Simulation summary

* RbNaBe2P2 (P4mm): optB88-vdW (remark: doubtful) hole mass (harmonic mean over directions) 0.459 m_e
* KNa2P (potassium sodium phosphide) (Fm-3m): LDA hole mass (harmonic mean over directions) 0.318 m_e, shear modulus (Hill average) 18.04 GPa, Young's modulus (Hill average) 44.83 GPa, elastic constant C11 48.22 GPa, elastic constant C12 19.44 GPa